When Freon 13 [No. 36] is calculated with HSE06+D3, the theoretical band-gap energy is 8.69 eV.
When MgSe2Zn [No. 156] (at p = 1.5 GPa) is calculated with DFT-PBEsol, the theoretical band-gap energy is 1.66 eV.